First-principles data

Mo in Im$\bar{3}$m, substitutional Nb (Mo site) at the 1/2⟨111⟩ dislocation of screw character, slip vector 1/2⟨111⟩, line sense along ⟨111⟩, one defect per 8.1 Å of dislocation length by DFT (PBEsol) -> distance between Nb and its closest neighboring atom at the core 2.66 Å, Löwdin atomic charge of Nb at the dislocation core 0.05 e, distance from the dislocation core center to the most stable site 2.9 Å, ΔV/V (Voronoi) of its most favorable site in the clean core 1.6 %
Cu in Fm$\bar{3}$m, substitutional Nb (Cu site) at the 1/2⟨110⟩ dislocation of edge character, Burgers vector b = 1/2⟨110⟩, ξ = ⟨112⟩, glide on (111), linear defect density of 1 per 8.7 Å by DFT (PBEsol) -> shortest interatomic distance to Nb in the bulk crystal 2.58 Å, q_Löwdin(Nb), bulk -0.52 e